First-principles data

[HSE06-D3(BJ)//r²SCAN+rVV10] (001)-oriented monoclinic HfO₂ with an aminated surface of 3.8 NH₂ bridges and 3.8 OH bridges per nm², RuO4 adsorbed, 1.06 nm² cell (remark: not checked against measurements; includes a rearrangement of the surface; the slab has a lower form): molecular adsorption energy (negative if bound) = -0.57 eV